Computed values

Formula & Symmetry & Case & Functional & Remark & κ$_{ph}$ at T = 200 K [W/mK] & κ$_{ph}$ at T = 400 K [W/mK] & κ$_{ph}$ at T = 600 K [W/mK] \\
\hline
beta-Ga2O3 & C2/m & Nb on Ga's site, octahedral Ga site, charge +1, 1 unpaired electron, no free-carrier scattering, 1e20 defects/cm³, averaged over directions & r2SCAN + T-matrix and Boltzmann transport & this method missed its lab check on dopants that give free carriers; the defect's scattering is probably a little low; leaves out scattering by the defect's spin or reorientation & 27.3 & 12.5 & 8.21 \\
zinc telluride (ZnTe) & F$\bar{4}$3m, cubic & P at the Zn position ($\mathrm{P_{Zn}}$), defects of charge +1 at 1 × 10²⁰ cm⁻³, no scattering by free electrons or holes & PBEsol (partly with r2SCAN force constants) + T-matrix and Boltzmann transport & the same calculation in r2SCAN missed its lab check on dopants that give free carriers; the defect's scattering is probably a little low; from a small supercell, whose images affect the defect strongly & 10.2 & 6.03 & 4.26 \\
c-In2O3 & - & indium-site erbium, In site with C2 symmetry, charge state +2, free-carrier scattering neglected, defect concentration 1 × 10²⁰ cm⁻³ & PBEsol (partly with r2SCAN force constants) + T-matrix and Boltzmann transport & the same calculation in r2SCAN missed its lab check on dopants that give free carriers; the defect's scattering is probably a little low & 15.9 & 7.90 & 5.50 \\
β-silicon nitride & - & Zn at the Si position ($\mathrm{Zn_{Si}}$), charge q = 0, 2S = 2, n$_{def}$ = 1×10²⁰ cm⁻³, direction-averaged & HSE06 (partly with r2SCAN force constants) + T-matrix and Boltzmann transport & the same calculation in r2SCAN missed its lab check; leaves out scattering by the defect's spin or reorientation; may not be converged in the phonon mesh; this method makes the pure crystal's conductivity far too high; the force constants are rough & 91.2 & 53.9 & 40.3 \\